Task: estimate the DFT-PBEsol result for UAgCu4 (space group F-43m) (remark: not the ground state).
Answer: mean density of states in a window of roughly ±0.4 eV centred on EF 1.496 states/eV per atom, electron spin polarization in an energy window around EF 71.09 % and largest on-site spin moment 1.444 μB

Q: What does optB86b-vdW give for V_Cu^{0} (site 1 of 3) in ZrCu7Al5 (space group C2) (calculated in a cell of 26 atoms)?
A: The mean density of states in a window of roughly ±0.4 eV centred on EF is 0.337 states/eV per atom.

Task: estimate the r2SCAN+rVV10 result for Ge_S in 2H-NbS2 (6.25% Ge substitution).
Answer: mean density of states in a window of roughly ±0.4 eV centred on EF 0.461 states/eV per atom

Task: estimate the DFT-PBEsol result for Ba4ScNb3O12 (space group Im-3m).
Answer: mean density of states in a window of roughly ±0.4 eV centred on EF 0.237 states/eV per atom

Q: What does DFT-r2SCAN give for Co_Mo in A15 Mo3Al (8.33% Co substitution)?
A: The mean density of states in a window of roughly ±0.4 eV centred on EF is 0.567 states/eV per atom.

Task: estimate the DFT-r2SCAN result for Y_Ca^{0} in CaMg6Y (space group P4/mmm) (calculated in a cell of 32 atoms).
Answer: mean density of states in a window of roughly ±0.4 eV centred on EF 0.721 states/eV per atom

Task: estimate the HSE03 result for InAl2N2As (space group Cm).
Answer: mean density of states in a window of roughly ±0.4 eV centred on EF 0.039 states/eV per atom

Task: estimate the HSE12 result for V_O^{0} (site 8 of 9) in TiNbO4 (space group Cm) (calculated in a cell of 36 atoms) (remark: doubtful: the run may have ended in a false, metastable or unconverged electronic or spin state).
Answer: mean density of states in a window of roughly ±0.4 eV centred on EF 0.136 states/eV per atom